Q: What does DFT (r2SCAN) give for TiMoAl6 (111) (P4/mmm)?
A: The surface energy is 1.73 J/m².

Q: What does DFT (r2SCAN) give for Tb6Ni2Hg (100) (Immm) (nonmagnetic calculation)?
A: The surface energy is 1.08 J/m².

Q: What does DFT (r2SCAN) give for Ti3P (111) (P42/n)?
A: The surface energy is 2.15 J/m².

Task: estimate the DFT (r2SCAN) result for HfTiC2 (10-14) (R-3m).
Answer: surface energy 1.77 J/m²